Computed values

With DFT (r2SCAN), we obtain for ScTiAu4Al2 in P4/mmm an interband ε2 averaged over 800–2500 nm of 30.
With DFT (r2SCAN), we obtain for La₂Cu₄Ge₃As in P4mm an interband ε2 averaged over 800–2500 nm of 35.
With DFT (r2SCAN), we obtain for intermetallic Sc₃RuZn₂ in Cmmm an interband ε2 averaged over 800–2500 nm of 24.
With DFT (r2SCAN), we obtain for intermetallic Pd₃Pt in I4/mmm an interband ε2 averaged over 800–2500 nm of 49.
With DFT (r2SCAN), we obtain for the scandium platinum germanide Sc₃Pt₄Ge₄ in Immm an interband ε2 averaged over 800–2500 nm of 15.
Calculations on the strontium copper phosphide SrCu₄P₂ in R-3m with DFT (r2SCAN) yield an interband ε2 averaged over 800–2500 nm of 5.8.
With r2SCAN+rVV10, we obtain for As₁₆Te₃ in R-3m an interband ε2 averaged over 800–2500 nm of 39.
With DFT (r2SCAN), we obtain for the erbium cadmium germanide Er₂CdGe₂ in P4/mbm an interband ε2 averaged over 800–2500 nm of 20.
Calculations on intermetallic ScZr₃Ir₂ in Pmc2₁ with DFT (r2SCAN) yield an interband ε2 averaged over 800–2500 nm of 28.
Calculations on intermetallic ScRhGaAl₄ in P4/mmm with DFT (r2SCAN) yield an interband ε2 averaged over 800–2500 nm of 19.
With DFT (r2SCAN), we obtain for Zr2Ni4AlSi3 in P-4m2 an interband ε2 averaged over 800–2500 nm of 28.
Calculations on intermetallic Pd₈AgGa₂ in C2/m with DFT (r2SCAN) yield an interband ε2 averaged over 800–2500 nm of 40.